Simulation summary

We ran PBE+D3 on the (11-20) surface plane of trigonal Mg$_2$CdZnO$_4$ in P3m1 (t$_{film}$ = 6.6 Å) (remark: doubtful: it includes the strain energy of another functional's geometry) and found that its E$_{surf}$ is 1.4 J/m^2.
When the (010) surface plane of monoclinic AlB$_3$N$_3$P in Cm (t$_{film}$ = 4.2 Å) is calculated with PET-MAD-S 1.6 (machine-learned potential), the E$_{surf}$ is 1.3 J/m^2.
When the (11-20) surface plane of trigonal Ga$_3$NAs$_2$ in P3m1 (t$_{film}$ = 5.6 Å) is calculated with PET-MAD-S 1.6 (machine-learned potential), the E$_{surf}$ is 0.5 J/m^2.
We ran SevenNet-0 (machine-learned potential) on the (100) surface plane of orthorhombic PbSn$_3$O$_8$ in Cmmm (t$_{film}$ = 10.2 Å) and found that its E$_{surf}$ is 0.9 J/m^2.
When the (001) surface plane of cubic manganese disulfide (MnS$_2$) in Pa-3 (t$_{film}$ = 8.2 Å) is calculated with PBEsol (remark: doubtful), the E$_{surf}$ is 1.1 J/m^2.
We ran revPBE on the (0001) surface plane of hcp lutetium (t$_{film}$ = 10.9 Å) (remark: doubtful: it includes the strain energy of another functional's geometry) and found that its E$_{surf}$ is 1.1 J/m^2.
When the (110) surface plane of tetragonal AgCoAl in I4mm (t$_{film}$ = 8.2 Å) is calculated with r2SCAN, the E$_{surf}$ is 1.7 J/m^2.
When the (11-20) surface of CdZnS2 in R3m (4.0 Å film) is calculated with PBE, the E$_{surf}$ is 0.3 J/m^2.
When the (110) surface plane of cubic TaNb$_3$ in Fm-3m (t$_{film}$ = 11.7 Å) is calculated with WC (remark: doubtful: it includes the strain energy of another functional's geometry), the E$_{surf}$ is 2.4 J/m^2.
When the (111) surface plane of vacancy-ordered double perovskite rubidium hexachloropalladate (t$_{film}$ = 22.8 Å) is calculated with r2SCAN, the E$_{surf}$ is 0.1 J/m^2.
When the (001) surface plane of orthorhombic copper(II) sulfide (t$_{film}$ = 21.9 Å) is calculated with PBE, the E$_{surf}$ is 0.6 J/m^2.
We ran LDA on the (11-20) surface plane of trigonal CaAl$_2$Si$_2$ in P-3m1 (t$_{film}$ = 6.2 Å) (remark: doubtful: it includes the strain energy of another functional's geometry) and found that its E$_{surf}$ is 1.1 J/m^2.
We ran LDA on the (010) surface plane of rhombohedral InGaN$_2$ in R-3m (t$_{film}$ = 9.5 Å) (remark: doubtful: it includes the strain energy of another functional's geometry) and found that its E$_{surf}$ is 1.6 J/m^2.
When the (110) surface of TiSiO4 in I41md (6.6 Å film) is calculated with revPBE (remark: doubtful: it includes the strain energy of another functional's geometry), the E$_{surf}$ is 0.5 J/m^2.
When the (100) surface plane of orthorhombic Ni$_2$GeSi in Pmn2$_1$ (t$_{film}$ = 10.1 Å) is calculated with PET-OMat-S (machine-learned potential), the E$_{surf}$ is 1.5 J/m^2.
When the (001) surface plane of CdSb-type zinc monoarsenide (t$_{film}$ = 11.5 Å) is calculated with PBE, the E$_{surf}$ is 0.4 J/m^2.
We ran PET-MAD-S 1.6 (machine-learned potential) on the (11-20) surface plane of trigonal CdZnSe$_2$ in P3m1 (t$_{film}$ = 12.4 Å) and found that its E$_{surf}$ is 0.3 J/m^2.
We ran PET-OMat-S (machine-learned potential) on the (010) surface plane of orthorhombic ZrTi$_2$N$_3$ in Immm (t$_{film}$ = 6.5 Å) and found that its E$_{surf}$ is 1.1 J/m^2.
When the (111) surface plane of vacancy-ordered double perovskite cesium tin(IV) iodide (t$_{film}$ = 7.0 Å) is calculated with revPBE+D3(BJ), the E$_{surf}$ is 0.2 J/m^2.
We ran EAM (force field) on the (100) surface plane of monoclinic AgAl$_5$ in C2/m (t$_{film}$ = 7.1 Å) and found that its E$_{surf}$ is 1.0 J/m^2.
When the (110) surface plane of rock-salt hafnium carbide in Fm-3m (t$_{film}$ = 4.9 Å) is calculated with PBEsol (remark: doubtful: it includes the strain energy of another functional's geometry), the E$_{surf}$ is 4.0 J/m^2. In experiments on HfC (phase not stated), the mean surface energy is 2.13 J/m² (1723 K, multiphase equilibrium).
When the (11-20) surface plane of rhombohedral In$_4$NAs$_3$ in R3m (t$_{film}$ = 4.1 Å) is calculated with LDA, the E$_{surf}$ is 0.4 J/m^2.
When the (10-10) surface plane of hexagonal zirconium monosulfide (ZrS) in P6$_3$/mmc (t$_{film}$ = 11.6 Å) is calculated with r2SCAN, the E$_{surf}$ is 1.2 J/m^2.
When the (10-10) surface of wurtzite ZnO in P63mc (8.4 Å film) is calculated with PBE+rVV10L (remark: doubtful: it includes the strain energy of another functional's geometry), the E$_{surf}$ is 1.1 J/m^2.
We ran PBE on the (110) surface plane of orthorhombic CrCoCu in Imm2 (t$_{film}$ = 10.1 Å) (remark: doubtful) and found that its E$_{surf}$ is 2.4 J/m^2.
We ran PET-OMat-S (machine-learned potential) on the (100) surface plane of B27 titanium monosilicide (t$_{film}$ = 9.7 Å) and found that its E$_{surf}$ is 2.3 J/m^2.
We ran MS2 on the (110) surface of AlN in F-43m (7.7 Å film) (remark: doubtful: it includes the strain energy of another functional's geometry) and found that its E$_{surf}$ is 2.5 J/m^2.
When the (110) surface plane of tetragonal Sc$_3$InN$_4$ in P4/mmm (t$_{film}$ = 9.1 Å) is calculated with PBE, the E$_{surf}$ is 1.0 J/m^2.
When the (11-20) surface of TaInSe2 in P-6m2 (5.1 Å film) is calculated with PBEsol, the E$_{surf}$ is 1.0 J/m^2.
When the (11-20) surface plane of rhombohedral LuScSbBi in R3m (t$_{film}$ = 6.4 Å) is calculated with PET-OMAD-S (machine-learned potential), the E$_{surf}$ is 1.0 J/m^2.
When the (100) surface plane of orthorhombic ZrPtSi$_2$ in Pmn2$_1$ (t$_{film}$ = 4.1 Å) is calculated with rev-vdW-DF2 (remark: doubtful: it includes the strain energy of another functional's geometry), the E$_{surf}$ is 1.5 J/m^2.
We ran PBEsol on the (100) surface plane of tetragonal LaSiGeTaO$_8$ in I-4m2 (t$_{film}$ = 6.9 Å) and found that its E$_{surf}$ is 0.6 J/m^2.